Computed values

DFT (PBEsol) predicts that one adsorbed iron atom at a step with a triangular microfacet (B type) on the (111) surface of iridium (remark: the same calculation in r2SCAN+rVV10 missed its lab check on metal adatoms) has an atomic adsorption energy at the ascending step edge, relative to the free atom (negative if bound) of -5.755 eV.